Simulation summary

barium hexafluoropalladate(IV) in R3̄m was studied in r2SCAN shifted to the HSE06 gap, where its lowest photon energy with direct absorption coefficient α_dir ≥ 1 μm⁻¹ equals 4.57 eV, its theoretical absorption onset energy minus bandgap equals 0.27 eV, its lowest photon energy with direct absorption coefficient α_dir ≥ 10 μm⁻¹ equals 5.92 eV, its absorption coefficient at 589 nm from direct transitions equals 0.00 per μm and its η_max of an ideal 0.5 μm thick solar cell (direct transitions only) equals 0.0 %. Pu₂Rh₃Al in R3̄m was studied in r²SCAN, where its Rh–Al nearest-neighbor distance equals 2.51 Å and its shortest Pu–Pu bond length equals 2.85 Å. Ba₂RhAg₂ in C2/m was studied in r²SCAN, where its L* (CIELAB colour) equals 74, its CIE a* equals 0.00, its yellowness (b*) equals -2 and its CIE 1976 a,b chroma equals 2. Within r2SCAN+rVV10, RbBaPTe₄ in P2₁/m is found to have an E_f of -0.87 eV/atom. Within r²SCAN, AgScS₂ in R3̄m is found to have an Ag-site Vzz of -21.1 ×10²¹ V/m², an asymmetry parameter of the electric field gradient at Ag of 0.00, a Sc-site Vzz of 0.21 ×10²¹ V/m², an asymmetry parameter of the electric field gradient at Sc of 0.00, an unsigned quadrupole coupling constant (QCC) of Sc of 1.14 MHz and a highest ν_NQR(Sc) of 0.245 MHz. Ba₄Pb₂Zn₄B₁₄O₃₁ in P1 was studied in r²SCAN, where its C11 equals 135 GPa, its C12 equals 43.1 GPa, its C13 equals 23.8 GPa, its C22 equals 158 GPa, its C23 equals 19.0 GPa and its C33 equals 90.8 GPa. Sc2Ti4O9 in Cc was studied in r2SCAN+U, where its me* equals 6.20 m₀. Within r²SCAN, La₃IrIn₃Sn₂ in P6̄2m is found to have an ε2 at 0.5 eV excluding the intraband (Drude) term of 9.5, an ε2 at 0.75 eV excluding the intraband (Drude) term of 8.4, an ε2 at 1 eV excluding the intraband (Drude) term of 17, an ε2 at 1.25 eV excluding the intraband (Drude) term of 27, an ε2 at 1.5 eV excluding the intraband (Drude) term of 33 and an ε2 at 2 eV excluding the intraband (Drude) term of 20. Ba₂Pd₃AgGa₄ in P4̄m2 was studied in r²SCAN, where its free-carrier plasma energy without interband screening equals 4.25 eV, its minimum unscreened plasma energy over polarizations equals 3.10 eV, its ħω of the lowest plasmon equals 11.02 eV, its localized surface plasmon resonance quality factor −ε1/ε2 at 633 nm equals 0.76, its solar absorptance of an opaque sample equals 31 % and its T_lum (film thickness 10 nm) equals 35 %. CaCo in R3̄m was studied in r2SCAN+rVV10, where its relative change in magnetic moment per unit volumetric strain, (dM/M)/(dV/V) equals 0.68 and its K equals 32.6 GPa. Nb₄C₃N in P2/c was studied in r²SCAN, where its real permittivity ε′ at 633 nm equals -13 and its ε″(633 nm) equals 14. Within r2SCAN+rVV10, La₂U₂Se₉ in Pmma is found to have a magnetization of 0.15 T and a degree of spin polarisation at the Fermi energy of 58 %. Within r2SCAN+U+rVV10, RbTlMn2Br6 in C2/c is found to have a hull distance of 87 meV atom⁻¹, a D_calc of 4.28 g/cm³ and a SOC-corrected formation energy of -1.265 eV/atom. Ba₅Si₆ in Cmmm was studied in r²SCAN, where its electronic density of states at the Fermi level N(EF) equals 0.45 per eV per atom. Tb3In5S12 in P21/m was studied in r²SCAN, where its electron density-of-states effective mass equals 1.3 m₀, its conduction-band effective DOS at room temperature equals 3.6e+19 per cm³, its energy separation between the two lowest conduction bands equals 0.03 eV, its hole effective mass mh* equals 2.9 m₀, its DOS effective mass m*_DOS (holes) equals 4.9 m₀ and its Nv at room temperature equals 2.7e+20 per cm³. FePt4Au in P4/mmm was studied in r²SCAN, where its (ρλ)_max (worst transport axis) equals 19.3 ×10⁻¹⁶ Ω m² and its spin polarization P of the electric current equals 12 %.